First-principles data

[TASK on r²SCAN+rVV10 geometries] (001)-oriented polar orthorhombic Hf0.5Zr0.5O2 (space group Pca2_1) between short-circuited titanium-terminated TiN(111) electrodes, 8 cation planes thick, ordered alloy, rock-salt TiN strained to fit the film, abrupt single-domain model, polarization counted from cubic fluorite, with 1/2 O added and 1/2 H added for each outermost cation at its top interface, at the top electrode (remark: the same calculation in r2SCAN+rVV10 missed its lab check; includes any change in the interface's bonding): Δφ_Bn on switching P from pointing toward the electrode to pointing away from it = -0.20 eV
[HISS] interstitial H in amorphous Ga2O3, 180-atom sample no. 5, Fermi level at the conduction band minimum, against ½H2 (remark: a learned potential made the glass; the activation energy is too high, to judge by measurements): ΔE_f(min) + ΔE_m(long-range) for charge state +1 = 1.53 eV
[harmonic transition-state theory on RPBE//rev-vdW-DF2] the reaction Al(C2H5)2I* → Al(C2H5)I* + C2H5* on Al/Cu-terminated η2-CuAl(001) (axes b < c < a): decadic logarithm of the forward rate coefficient in s⁻¹ at 200 °C = 11.7, decadic logarithm of the forward rate coefficient in s⁻¹ at 300 °C = 11.8, decadic logarithm of the forward rate coefficient in s⁻¹ at 400 °C = 12.0, log10 k_b (s⁻¹ per site, unit coverages) at 300 °C = 8.5, reactive sticking coefficient at 300 °C (log10) = -0.7
[PW6B95-D3(BJ)//ωB97X-D3(BJ)] the gas-phase ligand exchange NbH3Cp2 + AlH3 → NbH4Cp + AlH2Cp (remark: not checked against measurements): ΔH_rxn at 298 K = 222.5 kJ/mol
[RPBE at r²SCAN's lattice] c-BN, complex of nitrogen-site carbon and boron-site carbon (CN–CB), charge 0, C3v symmetry, atom: the other of the defect's two C, with 1 C and 3 N as neighbours: highest local vibrational mode (LVM) frequency with only this atom allowed to move = 1009 cm-1
[RPBE ΔSCF on r²SCAN+rVV10 geometries] H/Ru(0001) (1 ML, fcc hollow), Hf atom (in C16H41HfN4, which has no bond to the surface; bonded to 4 N) of reacted Hf(NEt2)4 (turned into C16H41HfN4 (with H from the slab, with no bond to the surface)), at a coverage of 0.63/nm² (remark: not checked against measurements; other products may be lower; a charge-transfer final state, so the main line may lie higher; less sure for a transition metal in a compound): core-level Hf 4f7/2 binding-energy shift (relative to Hf bonded to 4 N in gaseous Hf(NEt2)4, after adding the adsorbate-free surface's work function) = 0.91 eV
[r²SCAN] cubic ZnTe (F-43m), F_i diffusion, path: the lowest for long-range travel, charge -1 (remark: not checked against measurements): ΔP_min, lowest principal value of the transition-state elastic dipole tensor less the orientational average of the ground-state one (P > 0 for expansion) = -3.5 eV, intermediate principal component of the activation elastic dipole, saddle point minus orientation-averaged ground state (positive if it expands the crystal) = -3.2 eV, largest principal value of the saddle-point elastic dipole tensor relative to the orientationally averaged ground-state dipole tensor (positive for lattice expansion) = 5.5 eV
[rev-vdW-DF2] (SH + H)/Ge(100)-(2×1) with one pair on every dimer and all pairs oriented alike along the row, band of the Ge-S stretch of S bonded to Ge and Hf (mixed with the Hf-S stretch of S bonded to Ge and Hf; one mode per cell) at the reacting site after the step S-H* + Hf(NMe2)4 → S-Hf(NMe2)3* + HNMe2, computational cell 1.3 nm² in area (remark: the product may have lower forms): harmonic normal-mode frequency = 388 cm-1
[LAK ΔSCF on r²SCAN geometries] Ti3AlC(001)/amorphous HfO2/Ti3AlC(001), Al atom (bonded to 1 O at 1.93 Å and 7 Ti at 2.74 to 3.10 Å; 3.1 Å from the defect's centre; in the electrode's outer plane) at a Ti vacancy (in the electrode's outer plane) in a stack (remark: atoms' shifts narrowly missed their lab check; one small model of the interface; the stack's own moments are left out; the frozen core made Al's shifts 12% off in test molecules): Al 2p core-level shift relative to the same atom in the defect-free structure = -0.21 eV
[rev-vdW-DF2//r²SCAN+rVV10] amorphous SiO2 with 4.1 F/nm², ligand transfer F* + GeCl4 → Cl* + GeFCl3, which hands Cl to a top Si atom (originally bonded to 3 O and 1 F), periodic surface cell, 1.45 nm² in area (remark: r2SCAN+rVV10 missed its lab check on barriers; one patch of a glass that a learned potential made; the surface is metastable, as it has a lower form): ΔE‡ relative to the adsorbed state = 1.99 eV, energy of the transition state relative to the isolated reactants = 1.53 eV, reverse barrier from the adsorbed products = 0.82 eV, max_(i<j) (E_j − E_i) along the reaction path, including desorption = 1.99 eV
[r²SCAN] tetragonal CaCu9Cd2 (P4/mbm), DFT-r2SCAN optimised crystal structure: ⟨v_F⟩ = 7.37 ×10⁵ m/s
[r²SCAN] polar orthorhombic (Pca21) HfO2 with La on 6.25% of the cation sites and W on 3.12% of the cation sites, zero stress, one Hf29La2WO64 special quasirandom structure (SQS) (remark: not checked against measurements): direction-averaged optical permittivity = 4.77